Relaxed structures from a DFT study of these cases:
- C on Ga's site with added H near the interface of Al2O3 on cation-terminated In0.5Ga0.5As(001)
- C on Ga's site near the interface of Al2O3 on cation-terminated In0.5Ga0.5As(001)

They can include metastable forms and reference structures, such as a clean host or a free molecule. Learned potentials proposed many of the starting structures, and made any amorphous part.

A periodic cell (Al58As48CGa27H3In28O98, charge +2), relaxed in r2SCAN:
263
Lattice="11.849 0 0 0 11.7451 0 0.4268 0.5867 31.418" pbc="T T T"
In 6.523 5.619 0.017
In 0.463 0.11 0.053
Ga 9.093 3.126 0.105
O 7.887 10.589 0.135
Ga 2.656 3.299 0.241
In 11.435 6.579 0.269
In 6.135 0.038 0.468
Ga 2.901 9.148 0.85
Ga 8.974 9.258 0.852
As 4.392 4.707 1.522
As 7.661 1.78 1.668
As 10.267 4.685 1.669
As 1.69 1.64 1.829
As 1.555 7.434 1.828
As 7.541 7.439 1.753
As 10.557 10.752 1.891
As 4.429 10.588 2.012
In 0.05 3.176 3.123
In 5.929 3.223 3.075
Ga 9.025 0.321 3.233
Ga 3.11 6.041 3.189
Ga 8.887 6.032 3.243
In 5.996 8.914 3.288
In 0.081 9.071 3.31
Ga 3.01 0.302 3.391
As 1.704 4.578 4.643
As 7.644 10.472 4.642
As 4.473 1.741 4.721
As 10.323 1.785 4.73
As 7.535 4.57 4.698
As 4.344 7.534 4.75
As 10.308 7.515 4.681
As 1.693 10.489 4.795
In 6.031 0.171 6.13
In 0.103 6.062 6.112
Ga 8.962 8.99 6.139
In 11.895 0.24 6.162
Ga 3.052 3.148 6.157
Ga 8.93 3.165 6.188
In 5.982 6.059 6.167
Ga 3.022 9.014 6.229
As 7.597 1.645 7.645
As 1.69 1.673 7.639
As 10.343 4.616 7.633
As 7.602 7.512 7.644
As 10.319 10.457 7.618
As 4.399 4.593 7.66
As 1.66 7.515 7.663
As 4.408 10.482 7.654
Ga 3.026 0.191 9.108
In 6.004 3.115 9.104
In 11.938 3.138 9.089
Ga 3.034 6.044 9.101
Ga 8.985 6.048 9.111
In 5.966 8.956 9.079
In 11.886 8.979 9.096
Ga 8.958 11.904 9.074
As 10.361 1.611 10.54
As 7.575 10.419 10.529
As 4.397 1.664 10.592
As 7.651 4.524 10.609
As 1.667 4.609 10.598
As 4.409 7.463 10.594
As 10.327 7.507 10.629
As 1.631 10.447 10.578
Ga 9.036 3.019 12.049
Ga 3.024 3.134 12.027
In 6.067 6.018 12.043
Ga 2.978 8.925 11.969
Ga 8.869 8.936 12.013
In 5.99 11.881 11.98
In 11.926 6.032 12.106
In 11.891 11.906 12.075
As 4.376 10.374 13.371
As 7.735 1.403 13.534
As 1.644 1.689 13.506
As 4.498 4.516 13.505
As 10.093 10.498 13.503
As 10.359 4.495 13.583
As 7.621 7.465 13.6
As 1.624 7.58 13.577
C 8.864 11.748 14.565
Ga 3.027 11.847 14.751
Ga 3.185 6.127 14.89
In 6.087 9.156 14.909
In 6.055 2.96 14.997
Ga 9.048 5.983 15.048
In 11.664 8.937 15.047
H 9.581 0.621 15.11
In 11.947 3.09 15.122
As 7.749 10.9 16.041
As 1.481 10.625 16.2
As 4.498 1.31 16.336
As 1.984 4.527 16.311
As 4.491 7.659 16.405
As 7.582 4.53 16.548
As 10.374 7.328 16.711
As 10.824 1.809 17.195
Ga 2.799 9.062 17.498
Ga 8.851 9.191 17.466
Ga 8.595 2.559 17.643
Ga 3.192 2.832 17.668
In 6.381 6.539 17.803
In 0.692 5.962 17.97
H 11.152 3.002 18.08
O 1.499 7.892 18.206
O 7.37 8.305 18.28
In 5.981 0.454 18.358
In 1.18 11.796 18.528
O 1.761 2.088 18.667
O 7.788 1.489 18.905
O 4.441 3.358 18.938
O 2.813 10.262 18.993
O 8.752 10.257 19.088
O 3.432 6.054 19.497
O 5.744 10.352 19.611
O 4.279 0.777 19.658
O 0.733 4.718 19.711
Al 7.247 9.381 19.712
Al 4.648 4.876 19.781
O 6.13 5.894 19.782
Al 0.971 8.452 19.755
O 11.312 9.323 19.78
Al 1.201 3.028 20.067
Al 10.191 10.754 20.137
Al 4.038 10.841 20.166
O 11.793 11.715 20.157
Al 4.409 2.314 20.636
O 11.907 7.149 20.625
Al 8.046 1.525 20.756
O 11.511 2.577 20.786
O 6.313 2.238 20.892
O 2.357 8.402 20.866
Al 3.182 6.872 20.982
O 9.623 0.588 21.068
O 2.646 3.033 21.086
O 7.215 8.294 21.147
Al 0.51 5.596 21.233
O 8.617 3.177 21.409
O 4.822 4.08 21.373
Al 6.253 6.774 21.361
Al 10.909 8.485 21.437
O 9.539 9.722 21.48
Al 11.476 0.94 21.71
O 3.25 10.674 21.805
Al 10.337 3.36 21.915
Al 6.746 3.744 21.902
O 7.384 11.955 21.894
O 2.174 5.724 21.951
O 4.613 6.997 21.978
O 4.344 1.26 22.209
O 10.973 5.007 22.173
O 6.977 5.493 22.347
O 1.316 1.007 22.411
Al 2.189 9.312 22.42
Al 3.096 4.157 22.451
O 9.849 7.483 22.468
Al 8.437 8.653 22.523
O 0.361 9.178 22.474
Al 6.032 1.119 22.624
Al 9.015 11.51 22.798
Al 2.917 12.144 22.868
O 10.885 11.518 23.062
O 11.053 2.363 23.202
O 6.586 2.735 23.34
Al 10.286 6.105 23.476
O 1.627 3.826 23.596
O 2.887 8.146 23.591
O 4.195 4.807 23.694
O 8.536 10.027 23.714
Al 1.12 2.127 23.823
Al 3.829 6.616 23.831
O 7.588 7.742 23.822
Al 11.857 10.312 23.834
O 8.868 1.222 23.909
Al 7.287 6.036 24.049
O 1.845 10.402 24.042
O 8.975 5.222 24.216
O 6.213 0.494 24.371
O 2.836 1.355 24.385
O 11.774 6.426 24.402
Al 7.372 1.813 24.604
Al 1.199 5.175 24.736
O 5.309 6.852 24.744
Al 10.343 1.704 24.877
Al 2.431 9.027 25.072
Al 8.179 8.975 25.124
O 12.122 1.489 25.222
Al 5.072 4.679 25.247
O 6.831 4.816 25.238
O 2.654 6.002 25.241
O 11.045 9.595 25.214
O 6.372 9.576 25.407
O 9.485 7.594 25.536
O 10.274 3.392 25.746
Al 8.572 4.173 25.696
Al 11.425 7.82 25.699
Al 3.728 1.499 25.915
Al 5.418 8.193 25.921
Al 6.102 11.259 25.856
O 4.667 3.054 25.962
O 7.866 2.554 26.066
O 9.766 0.524 26.243
O 1.269 8.358 26.183
O 3.748 8.797 26.191
O 1.062 4.343 26.3
O 4.593 11.825 26.538
O 8.618 9.725 26.708
Al 10.303 10.538 26.7
Al 0.762 1.078 26.84
O 4.558 5.383 26.898
Al 2.651 5.135 27.028
O 11.168 6.598 27.029
Al 9.401 6.675 27.047
O 12.11 11.203 27.048
O 2.415 1.517 27.136
Al 11.44 3.694 27.079
O 6.615 7.489 27.076
O 8.765 5.057 27.246
O 6.967 12.083 27.202
Al 8.486 1.293 27.359
Al 2.625 8.133 27.578
Al 4.887 3.685 27.739
O 11.563 2.096 27.855
O 1.943 6.49 27.967
Al 7.66 8.851 28.047
Al 5.635 6.349 28.12
O 3.133 3.838 28.21
O 10.848 9.462 28.2
Al 12.133 6.23 28.433
O 4.202 7.591 28.366
O 6.085 9.722 28.446
Al 5.44 12.125 28.366
O 4.934 2.109 28.462
O 8.849 2.675 28.531
O 6.305 4.628 28.458
O 8.891 7.475 28.466
Al 12.232 10.437 28.607
Al 8.05 4.228 28.715
O 11.773 4.519 28.676
O 1.983 9.553 28.666
Al 3.103 1.976 28.774
O 9.256 12.053 28.798
Al 10.561 1.44 29.214
O 3.736 11.922 29.159
Al 5.21 8.576 29.428
Al 10.021 8.484 29.461
O 8.469 9.512 29.525
O 6.191 7.116 29.746
O 11.461 7.198 29.672
O 11.759 11.793 29.705
Al 3.04 10.488 29.761
Al 8.1 11.17 29.79
O 6.545 12.043 29.834
O 1.728 2.15 29.917
Al 0.641 3.552 30.019
O 8.334 4.742 30.438
O 10.897 2.69 30.564
O 4.183 9.379 30.578
H 4.12 3.24 30.684
O 1.489 4.658 31.08
O 10.463 8.791 31.192
O 2.136 10.769 31.243

A periodic cell (Al58As48CGa27H3In28O98, charge +2), relaxed in r2SCAN:
263
Lattice="11.849 0 0 0 11.7451 0 0.4268 0.5867 31.418" pbc="T T T"
In 0.464 0.117 0.046
In 6.539 5.62 0.018
Ga 9.108 3.131 0.103
O 7.905 10.611 0.121
Ga 2.663 3.31 0.232
In 11.451 6.597 0.273
In 6.154 0.063 0.451
Ga 8.992 9.281 0.838
Ga 2.916 9.175 0.857
As 4.396 4.734 1.521
As 7.667 1.807 1.673
As 10.274 4.707 1.667
As 7.554 7.466 1.741
As 1.695 1.66 1.822
As 1.566 7.465 1.838
As 10.566 10.778 1.89
As 4.444 10.627 2.006
In 0.069 3.211 3.114
In 5.938 3.264 3.078
Ga 9.042 0.359 3.23
Ga 3.128 6.078 3.19
Ga 8.899 6.07 3.239
In 6.016 8.952 3.274
In 0.096 9.11 3.315
Ga 3.025 0.343 3.388
As 1.714 4.62 4.639
As 7.654 10.524 4.63
As 4.477 1.791 4.725
As 10.342 1.829 4.728
As 7.54 4.623 4.701
As 4.36 7.585 4.747
As 10.313 7.564 4.682
As 1.707 10.538 4.798
In 6.05 0.229 6.12
In 0.115 6.109 6.1
Ga 8.975 9.061 6.13
In 11.923 0.3 6.173
Ga 3.058 3.204 6.163
Ga 8.942 3.216 6.175
In 6.001 6.129 6.177
Ga 3.047 9.072 6.228
As 7.616 1.7 7.64
As 10.345 4.672 7.62
As 1.67 7.575 7.642
As 7.606 7.621 7.645
As 10.322 10.536 7.622
As 1.707 1.737 7.669
As 4.411 4.652 7.656
As 4.432 10.557 7.653
Ga 8.969 0.237 9.1
Ga 3.079 0.27 9.128
In 6.022 3.173 9.087
In 11.905 3.179 9.098
Ga 3.044 6.116 9.08
Ga 8.992 6.138 9.066
In 6.001 9.083 9.115
In 11.908 9.056 9.065
As 7.643 4.653 10.547
As 1.642 10.533 10.549
As 4.502 1.704 10.641
As 10.313 1.703 10.609
As 1.662 4.665 10.555
As 4.412 7.564 10.558
As 10.336 7.589 10.588
As 7.607 10.535 10.615
Ga 3.058 3.202 11.949
Ga 2.999 9.03 11.939
Ga 8.962 3.198 12.048
In 6.049 6.109 12.002
In 11.961 6.148 12.045
Ga 8.896 8.989 12.028
In 11.879 11.946 12.06
In 6.133 0.273 12.186
As 1.727 1.682 13.42
As 4.364 4.708 13.437
As 4.381 10.466 13.368
As 10.338 4.663 13.55
As 10.259 10.423 13.533
As 7.635 7.499 13.567
As 1.674 7.64 13.552
As 7.599 1.963 13.728
In 0.429 3.462 14.741
In 5.952 9.032 14.831
Ga 3.087 11.921 14.822
Ga 3.14 6.221 14.909
H 9.689 2.231 15.023
In 11.766 8.901 15.039
In 5.849 3.367 15.051
Ga 8.961 6.023 15.109
C 8.816 1.615 15.288
As 9.515 11.586 15.615
As 1.493 10.678 16.216
As 4.556 1.424 16.31
As 7.449 10.567 16.315
As 1.994 4.619 16.416
As 4.463 7.627 16.477
As 7.595 4.572 16.598
As 10.366 7.365 16.695
Ga 8.702 2.346 17.309
Ga 2.771 9.056 17.508
Ga 8.758 9.018 17.616
H 10.187 2.63 17.722
Ga 3.166 2.797 17.671
In 6.371 6.47 17.861
In 0.528 5.992 18.003
O 1.464 7.89 18.212
In 6.05 0.364 18.3
O 7.38 8.128 18.525
O 1.675 2.092 18.605
In 1.278 11.761 18.581
O 7.852 1.431 18.763
O 4.399 3.347 18.936
O 2.813 10.221 19.03
O 8.735 10.185 19.154
O 3.429 6.044 19.506
O 4.278 0.738 19.59
O 0.706 4.714 19.699
O 5.73 10.296 19.672
Al 4.617 4.844 19.807
O 6.108 5.829 19.834
Al 0.968 8.435 19.778
Al 7.224 9.344 19.828
O 11.307 9.302 19.816
Al 1.166 3.021 20.035
Al 10.184 10.721 20.148
O 11.781 11.712 20.104
Al 4.059 10.82 20.181
Al 8.066 1.507 20.64
Al 4.42 2.275 20.586
O 11.893 7.123 20.629
O 6.332 2.217 20.807
O 11.501 2.556 20.775
O 2.348 8.377 20.888
O 9.632 0.561 21.04
Al 3.171 6.848 20.994
O 2.621 3 21.051
Al 0.503 5.569 21.236
O 7.182 8.269 21.257
O 8.615 3.145 21.38
O 4.802 4.018 21.38
Al 6.238 6.733 21.395
Al 10.9 8.461 21.461
O 9.532 9.704 21.52
Al 11.47 0.92 21.686
O 3.243 10.652 21.811
O 7.396 11.926 21.829
Al 10.326 3.333 21.897
Al 6.772 3.703 21.858
O 2.165 5.69 21.948
O 4.595 6.959 22.002
O 4.364 1.217 22.151
O 10.966 4.978 22.172
O 1.312 0.976 22.391
Al 3.095 4.112 22.437
O 6.978 5.449 22.36
Al 2.185 9.292 22.44
O 9.844 7.453 22.489
O 0.357 9.148 22.489
Al 6.055 1.079 22.576
Al 8.431 8.619 22.573
Al 9.011 11.472 22.771
Al 2.927 12.141 22.838
O 10.886 11.493 23.042
O 11.048 2.339 23.19
O 6.593 2.691 23.291
Al 10.293 6.068 23.48
O 1.619 3.797 23.587
O 2.88 8.121 23.606
O 4.179 4.779 23.692
O 8.52 10.008 23.737
Al 1.106 2.1 23.801
Al 3.815 6.585 23.828
Al 11.852 10.296 23.84
O 8.867 1.186 23.887
O 7.591 7.701 23.876
Al 7.309 5.989 24.053
O 1.835 10.374 24.057
O 8.984 5.186 24.224
O 6.218 0.461 24.335
O 2.847 1.35 24.35
O 11.774 6.396 24.409
Al 7.372 1.787 24.57
Al 1.197 5.141 24.734
O 5.286 6.81 24.762
Al 10.338 1.672 24.86
Al 2.423 9.003 25.086
O 12.12 1.45 25.203
Al 5.064 4.688 25.246
O 6.83 4.784 25.243
O 2.647 5.971 25.248
Al 8.172 8.952 25.151
O 11.041 9.576 25.22
O 6.36 9.552 25.416
O 9.491 7.578 25.558
O 10.272 3.357 25.745
Al 8.572 4.138 25.701
Al 11.42 7.797 25.708
Al 6.094 11.243 25.832
Al 3.724 1.494 25.891
Al 5.41 8.165 25.922
O 7.862 2.518 26.043
O 4.658 3.052 25.957
O 9.763 0.498 26.231
O 1.262 8.335 26.199
O 3.742 8.771 26.206
O 1.058 4.313 26.299
O 4.59 11.82 26.512
O 8.611 9.705 26.728
Al 10.299 10.517 26.704
Al 0.756 1.057 26.827
O 4.552 5.372 26.914
Al 2.644 5.114 27.027
O 11.168 6.57 27.038
O 2.41 1.501 27.114
Al 11.435 3.673 27.076
Al 9.402 6.651 27.06
O 6.605 7.473 27.088
O 12.106 11.184 27.054
O 8.765 5.03 27.248
O 6.96 12.058 27.187
Al 8.481 1.266 27.341
Al 2.619 8.111 27.593
Al 4.884 3.671 27.734
O 11.561 2.075 27.85
O 1.94 6.466 27.977
Al 5.626 6.334 28.133
Al 7.653 8.828 28.062
O 3.126 3.815 28.207
O 10.846 9.443 28.205
Al 12.13 6.209 28.443
O 4.193 7.577 28.391
Al 5.439 12.109 28.35
O 4.932 2.093 28.454
O 8.841 2.65 28.524
O 6.302 4.612 28.465
O 8.888 7.452 28.478
O 6.087 9.71 28.464
Al 12.225 10.424 28.615
Al 8.045 4.207 28.716
O 11.769 4.497 28.675
O 1.974 9.535 28.681
Al 3.099 1.956 28.752
O 9.255 12.027 28.779
O 3.733 11.902 29.135
Al 10.55 1.426 29.206
Al 5.207 8.566 29.441
Al 10.02 8.469 29.466
O 8.465 9.491 29.543
O 11.453 7.177 29.681
O 11.751 11.783 29.71
O 6.193 7.108 29.753
Al 3.037 10.478 29.76
Al 8.096 11.155 29.777
O 6.546 12.039 29.824
O 1.736 2.136 29.913
Al 0.646 3.538 30.013
O 8.341 4.733 30.435
O 10.898 2.68 30.561
O 4.183 9.379 30.589
H 4.142 3.265 30.685
O 1.49 4.653 31.069
O 10.487 8.809 31.188
O 2.145 10.784 31.245

A periodic cell (Al58As48CGa27H3In28O98, charge +2), relaxed in r2SCAN:
263
Lattice="11.849 0 0 0 11.7451 0 0.4268 0.5867 31.418" pbc="T T T"
In 0.469 0.121 0.045
In 6.555 5.627 0.011
Ga 9.117 3.139 0.097
O 7.902 10.616 0.124
Ga 2.67 3.317 0.219
In 11.467 6.606 0.269
In 6.155 0.078 0.442
Ga 9 9.29 0.829
Ga 2.924 9.185 0.857
As 4.404 4.75 1.492
As 7.671 1.821 1.649
As 10.282 4.72 1.652
As 7.562 7.478 1.724
As 1.703 1.673 1.809
As 1.574 7.476 1.826
As 10.567 10.799 1.87
As 4.448 10.646 1.992
In 5.949 3.283 3.041
In 0.082 3.232 3.088
Ga 9.042 0.381 3.201
Ga 3.141 6.093 3.159
Ga 8.91 6.087 3.214
In 6.028 8.974 3.246
In 0.105 9.133 3.281
Ga 3.034 0.364 3.369
As 1.726 4.647 4.604
As 10.323 7.59 4.641
As 7.665 10.547 4.599
As 4.495 1.817 4.687
As 10.338 1.857 4.685
As 7.548 4.64 4.663
As 4.366 7.609 4.704
As 1.711 10.559 4.763
In 6.065 0.258 6.079
In 11.913 0.325 6.11
Ga 3.082 3.237 6.111
Ga 8.958 3.25 6.137
In 6.007 6.15 6.12
In 0.137 6.153 6.054
Ga 8.986 9.079 6.088
Ga 3.052 9.093 6.18
As 7.625 1.742 7.592
As 1.705 1.772 7.568
As 4.415 4.699 7.612
As 10.36 4.727 7.563
As 1.69 7.603 7.611
As 7.612 7.631 7.583
As 10.343 10.548 7.568
As 4.442 10.575 7.587
Ga 3.05 0.291 9.008
Ga 8.98 0.255 9.014
In 6.044 3.238 9.03
In 0.133 3.277 9
Ga 9.002 6.175 9.02
In 5.985 9.066 9.037
In 11.925 9.08 9.032
Ga 3.064 6.157 9.063
As 10.395 1.758 10.424
As 4.402 1.788 10.47
As 7.653 4.714 10.516
As 1.695 10.545 10.487
As 7.593 10.537 10.477
As 1.68 4.734 10.555
As 4.426 7.59 10.559
As 10.353 7.61 10.55
In 6.004 0.315 11.871
In 11.989 0.335 11.896
Ga 9.066 3.214 11.868
Ga 3.111 3.287 11.932
Ga 8.944 9.079 11.926
In 6.093 6.182 12.024
Ga 3.005 9.051 11.95
In 11.971 6.205 12.063
As 7.727 1.721 13.289
As 4.423 10.527 13.318
As 10.203 10.73 13.29
As 1.784 1.74 13.379
As 4.508 4.667 13.466
As 10.329 4.651 13.511
As 7.69 7.628 13.56
As 1.612 7.754 13.587
H 7.949 11.192 14.125
C 8.756 11.919 14.119
In 0.433 3.475 14.7
Ga 3.134 11.972 14.791
Ga 3.177 6.248 14.874
In 5.982 9.145 14.86
In 6.091 3.139 14.972
In 11.612 9.189 15.033
Ga 8.98 6.059 15.072
As 9.198 12.043 16.065
As 1.547 10.726 16.212
As 4.601 1.425 16.318
As 2.007 4.638 16.377
As 4.504 7.644 16.462
As 7.696 4.498 16.552
As 10.377 7.436 16.643
As 7.336 10.605 16.605
Ga 2.778 9.052 17.507
Ga 8.79 2.285 17.573
Ga 3.18 2.815 17.652
Ga 8.758 8.994 17.677
In 6.412 6.399 17.84
In 0.547 6.003 17.982
H 10.183 2.764 18.097
O 1.464 7.899 18.211
In 6.014 0.348 18.417
O 1.684 2.107 18.592
O 7.387 8.065 18.565
In 1.266 11.775 18.594
O 7.824 1.403 18.928
O 4.397 3.319 18.954
O 2.777 10.206 19.047
O 8.724 10.145 19.226
O 3.427 6.027 19.505
O 4.254 0.705 19.639
O 0.694 4.718 19.684
Al 4.612 4.824 19.814
O 6.11 5.797 19.832
Al 0.973 8.444 19.783
O 11.313 9.311 19.842
O 5.684 10.228 19.774
Al 7.193 9.299 19.859
Al 1.156 3.024 20.029
O 11.763 11.729 20.117
Al 10.178 10.716 20.194
Al 4.025 10.774 20.222
Al 4.386 2.258 20.628
O 11.894 7.125 20.631
Al 8.049 1.487 20.749
O 11.498 2.561 20.794
O 6.295 2.192 20.886
O 2.349 8.362 20.899
Al 3.167 6.83 20.994
O 9.629 0.551 21.104
O 2.603 2.99 21.059
Al 0.491 5.564 21.229
O 7.194 8.233 21.288
O 8.595 3.136 21.438
O 4.778 4.014 21.397
Al 6.235 6.708 21.396
Al 10.906 8.452 21.483
O 9.551 9.698 21.57
Al 11.462 0.925 21.721
O 3.216 10.633 21.841
Al 10.318 3.331 21.918
Al 6.743 3.693 21.907
O 2.153 5.678 21.946
O 7.384 11.916 21.9
O 4.59 6.94 22.002
O 4.329 1.202 22.196
O 10.962 4.976 22.179
O 1.304 0.97 22.419
Al 3.081 4.107 22.447
O 6.96 5.437 22.385
O 9.848 7.441 22.505
O 0.359 9.137 22.517
Al 2.179 9.267 22.457
Al 6.024 1.075 22.618
Al 8.438 8.607 22.6
Al 9.012 11.461 22.82
Al 2.902 12.108 22.885
O 10.889 11.494 23.09
O 11.041 2.334 23.206
O 6.564 2.689 23.345
Al 10.29 6.057 23.497
O 1.616 3.791 23.602
O 2.881 8.107 23.622
O 4.171 4.767 23.705
Al 1.105 2.097 23.826
Al 3.818 6.573 23.839
O 8.522 9.996 23.771
O 8.857 1.184 23.921
O 7.598 7.694 23.904
Al 11.856 10.288 23.866
Al 7.294 5.988 24.075
O 1.842 10.37 24.078
O 8.977 5.181 24.238
O 6.198 0.456 24.372
O 2.831 1.334 24.387
O 11.772 6.388 24.423
Al 7.359 1.776 24.607
Al 1.197 5.137 24.747
O 5.294 6.804 24.761
Al 10.336 1.666 24.879
Al 2.427 8.992 25.101
O 12.116 1.459 25.227
Al 8.172 8.94 25.176
O 11.043 9.566 25.241
Al 5.062 4.663 25.254
O 6.826 4.775 25.262
O 2.647 5.966 25.26
O 6.36 9.544 25.432
O 9.495 7.572 25.578
Al 8.569 4.133 25.712
Al 11.42 7.789 25.722
O 10.268 3.354 25.758
Al 3.722 1.48 25.916
Al 5.414 8.153 25.928
Al 6.09 11.228 25.858
O 4.657 3.036 25.973
O 7.858 2.516 26.073
O 9.764 0.492 26.25
O 1.265 8.325 26.212
O 3.746 8.759 26.217
O 1.06 4.308 26.311
O 4.586 11.805 26.544
O 8.611 9.698 26.749
Al 10.299 10.511 26.718
Al 0.756 1.054 26.846
O 4.555 5.363 26.917
Al 2.646 5.108 27.036
O 11.171 6.559 27.048
O 2.41 1.496 27.138
Al 11.434 3.669 27.085
Al 9.405 6.641 27.075
O 6.61 7.462 27.093
O 12.11 11.179 27.061
O 6.961 12.053 27.201
O 8.765 5.023 27.26
Al 8.481 1.26 27.359
Al 2.62 8.103 27.603
Al 4.885 3.666 27.746
O 11.56 2.073 27.864
O 1.943 6.458 27.988
Al 5.629 6.327 28.138
Al 7.655 8.815 28.078
O 3.129 3.813 28.219
O 10.848 9.44 28.214
O 4.195 7.567 28.401
Al 5.436 12.108 28.36
O 4.935 2.092 28.468
O 8.846 2.643 28.546
O 6.303 4.606 28.477
Al 12.134 6.202 28.451
O 8.892 7.445 28.492
O 6.091 9.703 28.471
Al 12.227 10.421 28.622
Al 8.046 4.201 28.724
O 11.765 4.494 28.683
O 1.977 9.53 28.687
Al 3.103 1.956 28.77
O 9.256 12.02 28.791
Al 10.546 1.425 29.216
O 3.734 11.905 29.155
Al 5.207 8.562 29.445
Al 10.026 8.465 29.474
O 8.467 9.482 29.559
O 11.457 7.176 29.684
O 11.754 11.783 29.712
O 6.203 7.109 29.751
Al 3.038 10.476 29.764
Al 8.093 11.147 29.781
O 6.545 12.033 29.825
O 1.738 2.139 29.924
Al 0.647 3.539 30.018
O 8.349 4.741 30.435
O 10.904 2.679 30.57
O 4.186 9.378 30.591
H 4.149 3.264 30.677
O 1.496 4.662 31.063
O 10.504 8.818 31.189
O 2.144 10.784 31.248
